First-principles data

At the DFT (r2SCAN) level, a neutral vacancy on the Hg sublattice in CdHg3Te4 (No. 215) (supercell size: 32 atoms, reference: pure elements) (remark: doubtful) shows a ΔE_f of 1.50 eV.